Computed values

[HSE06//r2SCAN+rVV10] originally adsorbate-free Si(100) with buckled dimer rows in p(2×2) order, with 6.8 S nm⁻² added by adsorption, removal of one surface atom as Si(g), 1.18 nm² slab cell (remark: not checked against measurements; a rebuilt layer, which a real surface needn't reach; an upper bound): energy of removal at the most favourable site found, using surface ligands where any are needed = 5.80 eV
[HSE06//r2SCAN+rVV10] initially adsorbate-free p(2×2) buckled-dimer Si0.5Ge0.5(100), bearing 9.8 adsorbed O atoms per nm², removal of one surface atom as GeO(g), 1.23 nm² slab cell (remark: not checked against measurements; a rebuilt layer, which a real surface needn't reach; an upper bound; one random arrangement of the alloy): energy of removal at the most favourable site found, using surface ligands where any are needed = 5.88 eV
[rev-vdW-DF2//r2SCAN+rVV10] initially bare 4H-SiC(11-20) slab + 7.5 Br nm⁻², removal of one surface atom as CBr4(g), 1.07 nm² slab cell (remark: not checked against measurements; an upper bound): energy of removal at the most favourable site found, using surface ligands where any are needed = 6.89 eV
[RPBE//r2SCAN+rVV10] Ge(111):H with one H on every top-layer Ge atom, plus 4.8 adsorbed H per nm², removal of one surface atom as GeH3(g), 1.25 nm² slab cell (remark: not checked against measurements; a rebuilt layer, which a real surface needn't reach; an upper bound): energy of removal at the most favourable site found, using surface ligands where any are needed = 2.23 eV
[r2SCAN+rVV10] initially bare ZrN(100), after adsorbing 14.3 Br per nm², removal of one surface atom as ZrBr4(g), 0.84 nm² cell (remark: not checked against measurements; a rebuilt layer, which a real surface needn't reach; an upper bound; its electronic state is in doubt): energy of removal at the most favourable site found, using surface ligands where any are needed = 6.25 eV